Calculated properties

formula & symmetry & theory & result \\
\hline
MgPt5P & P4/mmm, tetragonal & PBEsol with spin–orbit coupling & Drude plasma frequency 3.8 eV; RMS Fermi speed 0.44 ×10⁶ m/s; logarithmic moment ωln of the Eliashberg function 13 meV; α²F(ω)/ω-weighted RMS phonon energy 18 meV; λ⟨ω²⟩ 78 meV²; phonon energy at 50% of the integrated e-ph coupling strength λ 12 meV \\
Nb5Ge3B & P63/mcm & DFT (r2SCAN) & Drude plasma frequency 3.6 eV; RMS Fermi speed 0.38 ×10⁶ m/s; logarithmic moment ωln of the Eliashberg function 22 meV; α²F(ω)/ω-weighted RMS phonon energy 28 meV; λ⟨ω²⟩ 420 meV²; phonon energy at 50% of the integrated e-ph coupling strength λ 20 meV \\
YAuAl3 & I4mm, tetragonal & PBEsol with spin–orbit coupling & Drude plasma frequency 4.0 eV; RMS Fermi speed 0.71 ×10⁶ m/s; logarithmic moment ωln of the Eliashberg function 14 meV; α²F(ω)/ω-weighted RMS phonon energy 21 meV; λ⟨ω²⟩ 110 meV²; phonon energy at 50% of the integrated e-ph coupling strength λ 12 meV \\
PdAl2 & Fm-3m, cubic & DFT (r2SCAN) & Drude plasma frequency 8.5 eV; RMS Fermi speed 1.14 ×10⁶ m/s; total DOS at the Fermi level (both spins) 0.37 per eV per atom; electron–phonon coupling constant λ 0.42; electron–phonon transport coupling constant λtr 0.41; phonon energy at which the cumulative transport electron-phonon coupling reaches half its total 17 meV \\